Simulation summary

[transition-state theory on HSE06-D3(BJ)//r²SCAN+rVV10] SiO2(101) (α-cristobalite, OCH3 coverage 4.9 nm⁻²), reaction BuSH → SBu* + H* (by S-H scission, opening one of the surface's Si-O bonds; BuSH = butanethiol), 1.63 nm² cell, gas at 10 Pa (remark: r2SCAN+rVV10 missed its lab check on sticking probabilities; the product can fall back, so it assumes a further step that takes 1 s; with estimated vibrations): log10 of the net rate per site in s⁻¹, ignoring competing reactions (150 °C) = -28.5, log10 of the net rate per site in s⁻¹, ignoring competing reactions (250 °C) = -25.9, log10 of the net rate per site in s⁻¹, ignoring competing reactions (350 °C) = -24.2, log10 of the net rate per site in s⁻¹, ignoring competing reactions (450 °C) = -22.9